Calculated properties

Compound  Space group  Functional  Result
NaTl₂Cu₂F₆  #12  r2SCAN meta-GGA  μ_0M_s 0.066 T; spin polarization of the density of states at the Fermi level -100 %
TiFePd₆  #123  r2SCAN meta-GGA  μ_0M_s 0.46 T; spin polarization of the density of states at the Fermi level -20 %
TlMn₃I₈  #166  r2SCAN+U+rVV10  μ_0M_s 0.40 T; spin polarization of the density of states at the Fermi level -9 %
BaYCo₄P₄  #123  r2SCAN meta-GGA  μ_0M_s 0.22 T; spin polarization of the density of states at the Fermi level -9 %
K4PuF10  I4/m  r2SCAN meta-GGA  μ_0M_s 0.032 T; spin polarization of the density of states at the Fermi level -18 %
CrFe3  Cmmm  r2SCAN meta-GGA  μ_0M_s 1.73 T; spin polarization of the density of states at the Fermi level 25 %
AgV2(P2O7)2  P-1  r2SCAN+U  μ_0M_s 0.14 T
RhPt12Sb3  P4/mmm  r2SCAN meta-GGA  μ_0M_s 0.059 T; spin polarization of the density of states at the Fermi level -38 %